Crystal & Space group & System & Theory & Calculated energy gap [eV] \\
\hline
trigonal SnSiGe₂ & P3m1 & +3% strain applied along the [1-100] axis & AM05 & 0.00 \\